DFT results

B1 ZrN (001)–FCC Ir (111) contact, stacking from bottom to top, 3:5 coincidence cell, strain ≤ 1.3%, close-packed rows rotated by 14° from one crystal to the next by r²SCAN (remark: an idealized interface) -> net Bader charge per area of the lower ZrN 5.7 e/nm², net Bader charge per area of the upper Ir -5.7 e/nm²